Computed values

According to HSE06 on r2SCAN+rVV10 geometries, a vacancy of O at the 180° domain wall on (010) in polar orthorhombic (Pca21) Hf0.5Zr0.5O2 (with the tetragonal pattern kept and the polar layers in register, cations ordered in planes that alternate along c, charge +2, defect at (0.25, 0.25, 0.25) of the non-polar parent's cell, 4-fold O site, one defect per 53 Å² of wall) (remark: not checked against measurements; the wall slides freely from some places; uncorrected for its images' field, which can attract the wall) has a defect–domain-wall binding energy (positive = attractive) of 0.687 eV.
According to r2SCAN+rVV10, an SnS-type monolayer of SnSe (at +2% strain along the armchair axis with the other axis held, in a form with the cell's two metals shifted opposite ways, on the polar form's lattice) (remark: not checked against measurements) has an E − E_polar of 80.85 meV per 4-atom cell.
At the r2SCAN+rVV10 level, MoO2Cl2 adsorbed on a full inhibitor layer of (dimethylamino)trimethylsilane (bound by SiMe3(NMe2) + H* → SiC3H9* + C2H7N; 2.7 per nm²) on a-MoO₃ with 4.1 OH/nm² (Mo native oxide model) (1.46 nm² periodic slab model) (remark: not checked against measurements; a surface atom is drawn up, over an unknown barrier; one patch of a glass that a learned potential made) shows an E_ads of the molecule (negative = bound) of -0.52 eV.
According to HSE06-D3(BJ)//r2SCAN+rVV10, the reaction Al(acac)2* + F* → Al vacancy + AlF(acac)2(g) at a top Al atom (originally bonded to 3 F and 3 O) on fluorinated (0001)-oriented alpha-phase Al₂O₃, fluorine areal density 10.2×10¹⁴ cm⁻² (1.37 nm² cell of a rebuilt version of the surface) (remark: not checked against measurements; crowded by its periodic images; the starting site has a lower form; the surface has many rebuilt forms, and lower ones may exist) has an energy to desorb the etch product of 5.79 eV.